Compound; Symmetry; System; Functional; Remark; Surface energy [J/m²]
Zr2Ti2CrN5; I4/mmm; (110) surface, 6.6 Å film; r2SCAN+rVV10; doubtful: it includes the strain energy of another functional's geometry; 1.6
Ti2Rh6B; Fm-3m; (111) surface, 4.5 Å film; BLYP; doubtful: it includes the strain energy of another functional's geometry; 1.7
Ba2CN2I2; C2/m; (010) surface, 4.7 Å film; GGA-PBEsol; -; 0.2
Sc₃GaO; Cmcm; (110) surface plane, film 6.4 angstroms in thickness; r²SCAN; -; 1.5
TaB₂; I4₁/amd; (100) surface plane, film 9.5 angstroms in thickness; r2SCAN+D3(BJ)+SOC; doubtful: it includes the strain energy of another functional's geometry; 3.0
La₃IrNi₂Zn₃; P6̄2m; (101̄0) surface plane, film 18.5 angstroms in thickness; HSE; doubtful: it includes the strain energy of another functional's geometry; 1.1
LiRuO₃; R3̄c; (112̄0) surface plane, film 5.1 angstroms in thickness; HSE; doubtful: it includes the strain energy of another functional's geometry; 1.0
Sc₂SbS; R3m; (112̄0) surface plane, film 7.4 angstroms in thickness; r2SCAN+SOC; -; 1.0
SrRh₂B₂; Fddd; (010) surface plane, film 7.0 angstroms in thickness; PET-OMat-S (machine-learned potential); -; 1.3
LaNiCuSi₂; P4/nmm; (100) surface plane, film 8.2 angstroms in thickness; optPBE-vdW; doubtful: it includes the strain energy of another functional's geometry; 1.5
Y₂GeSb; Cmcm; (001) surface plane, film 6.1 angstroms in thickness; r²SCAN; -; 1.1
TiIrPt; P6₃/mmc; (112̄0) surface plane, film 8.7 angstroms in thickness; MACE-MPA-0 (machine-learned potential); -; 1.9